Calculations on Ar migration by the interstitial mechanism in MgO (Fm-3m) (path: the lowest for long-range travel, charge 0) with HSE06 (remark: a rival form or path lies close; not checked against measurements) yield a volume of migration, defined as +∂E_m/∂p of 1.2 Å3, a strain derivative of the migration barrier for biaxial strain in the (001) plane (tensile positive), minimum over orientations of -403 meV/%, a dE_m/dε for in-plane biaxial strain, (001) plane (ε > 0 in tension, max. over orientations) of 175 meV/%, a lowest (signed) strain coefficient of the migration energy among orientations, under uniaxial tension along [110] of -234 meV/% and a largest (most positive) strain coefficient of the migration energy among orientations, under uniaxial tension along [110] of 83 meV/%.
Calculations on the Si-Mg pair (SiGa–MgGa) in beta-Ga₂O₃ (C2/m) (ground-state configuration in each charge state) with HSE06 (remark: not checked against measurements) yield a relaxation volume in charge state 0 of -1.8 Å3, a rate of change of formation energy with (001) in-plane biaxial tensile strain at charge 0 of 11 meV/% and a strain coefficient of the formation energy for uniaxial stress along [100], tension positive, charge state q = 0 of -10 meV/%.